First-principles data

| Compound | Space group | Case | Functional | Remark | Lattice thermal conductivity at 300 K (with only the defect's force-constant change) [W/(m K)] |
|---|---|---|---|---|---|
| 3C-SiC | F-43m | Zn on C's site, charge +4, Zn relaxed off the site, like an interstitial beside a vacancy, no free-carrier scattering, 1e20 defects/cm³ | PBEsol (partly with r²SCAN force constants) + T-matrix and Boltzmann transport | the same calculation in r2SCAN missed its lab check on dopants that give free carriers; the defect's scattering is probably a little low; may not be converged in the phonon mesh; from a small supercell, whose images affect the defect strongly | 189 |